Calculated properties

wurtzite GaN:Hf with 12.5% cation-site substitution and 4.17% of cation sites vacant for charge compensation, zero pressure, one Ga40Hf6N48 SQS, single-domain state
functional: LDA
remark: not checked against measurements
elastic modulus C11: 305 GPa
elastic modulus C12: 135 GPa
elastic modulus C13: 106 GPa
elastic modulus C33: 290 GPa
elastic modulus C44: 82 GPa

the reaction HCOOH* → HCOO* + H* on Ru(0001) precovered with 1.3 (EtCp) per nm², 1.59 nm² cell
functional: harmonic transition-state theory on optB88-vdW//rev-vdW-DF2
remark: the same calculation in rev-vdW-DF2 missed its lab check on clean surfaces' barriers; any barrier to entering the layer is left out
log10(s_r) at 300 °C, with s_r the reactive sticking coefficient without blocking by the layer: 0.0

second intermediate in the aqueous cleavage of the Si-Si bond of SiH2(OH)-Si(SiH3)2GeH3 (a cluster model of SiGe) by HF, 3 further explicit waters, etchant at 1 mol/L, associative path; at this point: with the bond broken and a new group on the center
functional: B3LYP-D4/C-PCM
Si–Si_LG distance (LG: leaving group): 4.778 Å
new Si–F bond length: 1.629 Å
angle between the newly bound group and the leaving group at the reaction center: 146 deg

wurtzite-type AlN with scandium substituted on 25% of the cation sites, film orientation (0001), +1% biaxial strain, Al36Sc12N48 simulation cell, one quasi-random structure
functional: r2SCAN
remark: not checked against measurements
cell parameter a: 3.255 Å
c: 4.958 Å